{"formula": "KYGe2O6", "sg": "C2/c", "xc": "r2SCAN with independent particles and HSE06's gap, where absorption reaches 1 per μm", "remark": "0.32 eV above the gap", "photon energy at which absorption reaches 1 per μm [eV]": 5.81}
{"formula": "KTl3Se2", "sg": "C2/m", "xc": "r2SCAN with independent particles and HSE06's gap, where absorption reaches 1 per μm", "remark": "by direct transitions alone, 0.83 eV above the indirect gap", "photon energy at which absorption reaches 1 per μm [eV]": 1.61}
{"formula": "α-CsSb", "xc": "r2SCAN with independent particles and HSE06's gap, where absorption reaches 1 per μm", "photon energy at which absorption reaches 1 per μm [eV]": 1.15}
{"formula": "Sb2Te2S", "sg": "R-3m", "xc": "r2SCAN+D4 with independent particles and HSE06's gap, where absorption reaches 1 per μm", "remark": "0.37 eV above the gap", "photon energy at which absorption reaches 1 per μm [eV]": 0.87}
{"formula": "dolomite-type BaTi(BO3)2", "sg": "R-3", "xc": "r2SCAN with independent particles and HSE06's gap, where absorption reaches 1 per μm", "remark": "0.35 eV above the gap", "photon energy at which absorption reaches 1 per μm [eV]": 4.69}
{"formula": "AuPS4", "sg": "P-1", "xc": "r2SCAN with independent particles and HSE06's gap, where absorption reaches 1 per μm", "remark": "by direct transitions alone, 0.50 eV above the indirect gap", "photon energy at which absorption reaches 1 per μm [eV]": 2.29}
{"formula": "alpha-SrSiO3", "sg": "C2/c", "case": "gap: HSE06, wavelength: 589, thickness: 500", "xc": "r2SCAN with independent particles and HSE06's gap, where absorption reaches 1 per μm", "remark": "by direct transitions alone, 0.69 eV above the indirect gap", "photon energy at which absorption reaches 1 per μm [eV]": 7.10}
{"formula": "rutile GeO2", "sg": "P42/mnm", "xc": "r2SCAN with independent particles and HSE06's gap, where absorption reaches 1 per μm", "remark": "0.83 eV above the gap", "photon energy at which absorption reaches 1 per μm [eV]": 4.57}
{"formula": "Ga2SbAs", "sg": "I-42d", "case": "gap: HSE06, wavelength: 589, thickness: 500", "xc": "r2SCAN with independent particles and HSE06's gap, where absorption reaches 1 per μm", "photon energy at which absorption reaches 1 per μm [eV]": 1.27}
{"formula": "Fe9O10", "sg": "P-1", "case": "gap: own, wavelength: 633, thickness: 200", "xc": "r2SCAN+U with independent particles and r2SCAN+U's gap, where absorption reaches 1 per μm", "remark": "by direct transitions alone, 0.13 eV above the indirect gap", "photon energy at which absorption reaches 1 per μm [eV]": 1.30}
{"formula": "YAl7N8", "sg": "Cm", "xc": "r2SCAN with independent particles and HSE06's gap, where absorption reaches 1 per μm", "remark": "by direct transitions alone, 0.50 eV above the indirect gap", "photon energy at which absorption reaches 1 per μm [eV]": 5.06}
{"formula": "Ag2ZnGeTe4", "sg": "I-4", "case": "gap: own, wavelength: 589, thickness: 500", "xc": "r2SCAN with independent particles and r2SCANh's gap, where absorption reaches 1 per μm", "photon energy at which absorption reaches 1 per μm [eV]": 1.10}